DFT results

At the DFT-LDA level, the CdSb(010) surface (Pbca) (t_film = 12.2 Å) shows a surface energy of 0.47 J/m2.
At the DFT-LDA level, the RbNiFeAs₂(100) surface (I4̄m2) (t_film = 5.7 Å) (remark: doubtful: it includes the strain energy of another functional's geometry) shows a surface energy of 1.15 J/m2.
At the DFT (PBE) level, the chalcopyrite CuGaSe₂(110) surface (t_film = 7.9 Å) (remark: doubtful: it includes the strain energy of another functional's geometry) shows a surface energy of 0.31 J/m2.
According to DFT (PBE), the Cs₄NF(010) surface (C2/m) (t_film = 6.8 Å) has a surface energy of -0.14 J/m2.